Computed values

According to DD-RSH-CAM, a Zn interstitial in 6H-zinc(II) sulfide (remark: further charges may be stable) has a 0–0 transition energy for hole capture starting from charge state +1 of 2.80 eV, a lattice relaxation energy for hole capture by the +1 charge state of 0.78 eV, a PL peak position for radiative hole capture by the +1 charge state of 2.03 eV and a full width at half maximum of the emission band at 300 K for hole capture at charge +1 of 0.49 eV.